Computed values

Formula, Space group, Case, Method, Surface energy [J/m²]
tetragonal beryllium gallium tin phosphide (BeGa2SnP4), I-4, (211) surface plane, DFT-r2SCAN, 1.09
(20-21)-oriented hexagonal Y-Mg-Pt compound YMgPt surface, P-62m, -, DFT-r2SCAN, 1.20